Task: estimate the RPBE result for diffusion of the interstitial N along the (101)[010] symmetric tilt grain boundary in θ-CuAl2 (remark: not checked against measurements; a lower structure of the clean boundary exists).
Answer: E_segr vs the same defect in bulk CuAl2 (<0 = bound) -0.46 eV